DFT results

RhAg in P4/mmm by rSCAN (remark: doubtful: it includes the strain energy of another functional's geometry) -> enthalpy of mixing ΔH_mix with respect to pure Fm-3m rhodium and Fm-3m silver 311.0 meV per atom